According to DFT-r2SCAN, NaHg2AlF8 (space group C2/m) has an average Na Bader charge of 0.91 e, an average Hg Bader charge of 1.37 e, an average Al Bader charge of 2.64 e and an average F Bader charge of -0.79 e. At the r²SCAN+rVV10 level, KCdPuTe3 (space group Cmcm) shows an average K Bader charge of 0.82 e, an average Cd Bader charge of 0.45 e, an average Pu Bader charge of 1.59 e and an average Te Bader charge of -0.95 e. At the r²SCAN+rVV10 level, C$_{12}$H$_9$BrN$_2$O (space group P$\bar{1}$) shows an average C Bader charge of 0.24 e, an average H Bader charge of 0.13 e, an average O Bader charge of -1.23 e, an average N Bader charge of -1.32 e and an average Br Bader charge of -0.12 e. At the r²SCAN+rVV10 level, CaIn$_2$Sb$_2$ (space group R$\bar{3}$m) shows an average Ca Bader charge of 1.43 e, an average In Bader charge of 0.41 e and an average Sb Bader charge of -1.13 e. At the DFT-r2SCAN level, BaAl$_4$O$_7$ (space group Pnma) shows an average Ba Bader charge of 1.69 e, an average Al Bader charge of 2.56 e and an average O Bader charge of -1.71 e. At the DFT-r2SCAN level, YPt7Sn2Ge2 (space group I4/mmm) shows an average Y Bader charge of 1.78 e, an average Pt Bader charge of -0.70 e, an average Sn Bader charge of 0.85 e and an average Ge Bader charge of 0.72 e. At the DFT-r2SCAN level, Li$_2$TiOsO$_6$ (space group R3) shows an average Li Bader charge of 0.91 e, an average Ti Bader charge of 2.34 e, an average Os Bader charge of 2.62 e and an average O Bader charge of -1.13 e. At the DFT-r2SCAN level, La2RuAl (space group Cm) shows an average La Bader charge of 0.88 e, an average Ru Bader charge of -2.56 e and an average Al Bader charge of 0.81 e. According to r²SCAN+rVV10, Tl$_3$SeF (space group P2$_1$/m) has an average Tl Bader charge of 0.57 e, an average Se Bader charge of -0.89 e and an average F Bader charge of -0.80 e. At the r²SCAN+rVV10 level, Ca$_5$Bi$_2$Sb$_2$ (space group Cmce) shows an average Ca Bader charge of 1.38 e, an average Bi Bader charge of -1.96 e and an average Sb Bader charge of -1.49 e. At the r²SCAN+U+rVV10 level, FeNpBr$_6$ (space group P$\bar{3}$1m) shows an average Fe Bader charge of 1.21 e, an average Np Bader charge of 2.09 e and an average Br Bader charge of -0.55 e. At the DFT-r2SCAN level, Y$_2$Ni$_3$ZnGa$_4$ (space group P$\bar{4}$m2) shows an average Y Bader charge of 1.74 e, an average Ni Bader charge of -0.76 e, an average Zn Bader charge of -0.16 e and an average Ga Bader charge of -0.25 e. At the r²SCAN+rVV10 level, CsFeScTe$_3$ (space group P2$_1$/m) shows an average Cs Bader charge of 0.78 e, an average Fe Bader charge of 0.63 e, an average Sc Bader charge of 1.70 e and an average Te Bader charge of -1.03 e. According to DFT-r2SCAN, RaCa$_6$O(PO$_4$)$_4$ (space group R$\bar{3}$m) has an average Ra Bader charge of 1.74 e, an average Ca Bader charge of 1.63 e, an average P Bader charge of 3.87 e and an average O Bader charge of -1.59 e. According to r²SCAN+rVV10, LaAg$_2$Br$_5$ (space group C2/c) has an average Ag Bader charge of 0.52 e, an average La Bader charge of 2.01 e and an average Br Bader charge of -0.61 e. According to DFT-r2SCAN, Pd$_9$Ag$_2$Au (space group P4/mmm) has an average Pd Bader charge of -0.02 e, an average Ag Bader charge of 0.16 e and an average Au Bader charge of -0.15 e.